{"formula": "In2SrBa2O6", "sg": "I4/mmm, tetragonal", "xc": "DFT (r2SCAN)", "one-dimensional rms displacement of Ba atoms at 298 K [Å]": 0.091, "one-dimensional rms displacement of Sr atoms at 298 K [Å]": 0.079, "one-dimensional rms displacement of In atoms at 298 K [Å]": 0.069, "one-dimensional rms displacement of O atoms at 298 K [Å]": 0.114}
{"formula": "KSbSe2", "sg": "P-1, triclinic", "xc": "hybrid DFT (HSE06)", "high-frequency dielectric constant ε∞": 6.43, "real part of the refractive index": 2.54, "Δn": 0.670, "reflectance R (hν < Eg)": 0.189, "electronic polarisability [Å³ per formula unit]": 18.6}
{"formula": "TiCrF6", "sg": "P-1, triclinic", "xc": "r2SCAN+U and HSE06", "high-frequency dielectric constant ε∞": 2.53, "phonon contribution to the static permittivity": 3.44, "real part of the refractive index": 1.59, "Δn": 0.059, "reflectance R (hν < Eg)": 0.052, "electronic polarisability [Å³ per formula unit]": 8.07}
{"formula": "calcium-ferrite-type CaCr2O4", "xc": "r2SCAN+U", "percent change in lattice parameter a per 1% change in volume": 0.38, "relative change in lattice constant b (%) for a volume expansion of 1%": 0.32, "relative change in cell parameter c (%) for a relative volume change of 1%": 0.29}
{"formula": "Sc2Rb3Cl9", "sg": "R-3c, rhombohedral", "case": "at 300 kelvin", "xc": "r2SCAN+rVV10", "cubic-to-harmonic force ratio in percent at classical thermal displacements": 22, "percent 4-phonon contribution to τ⁻¹ of heat-carrying phonons": 21, "coherence contribution to lattice thermal conductivity in percent": 39}
{"formula": "B8 magnesium telluride", "xc": "r2SCAN+rVV10", "mean vibrational wavenumber of the Mg sublattice [1/cm]": 183, "mean vibrational wavenumber of the Te sublattice [1/cm]": 98}
{"formula": "GaMgAgSe3", "sg": "Cm, monoclinic", "case": "conduction electrons", "xc": "r2SCAN with spin–orbit coupling", "remark": "The undoped crystal's own electrons and holes change the coefficient by 10 μV/K or more up to 10¹⁸ per cm³ at 900 K, and the second set's often at heavier doping and lower temperature too. Those values hang on the gap, and on giving electrons and holes the same relaxation time. r2SCAN usually makes a gap too narrow. HSE06 gives these bands a gap of 1.30 eV", "(PF/τ)_max (300 K) [×10¹⁰ W/(m K² s)]": 1.6, "(PF/τ)_max (600 K) [×10¹⁰ W/(m K² s)]": 8.9, "(PF/τ)_max (900 K) [×10¹⁰ W/(m K² s)]": 21}
{"formula": "CdAg2GeTe2Se2", "sg": "C2, monoclinic", "xc": "r2SCAN+rVV10 and r2SCAN", "vibrational frequency with the highest IR intensity [1/cm]": 260, "intensity of the strongest infrared line [km/mol]": 211, "total intensity of the IR-active modes [km/mol]": 1034, "maximum polar-mode LO frequency ωLO [1/cm]": 270}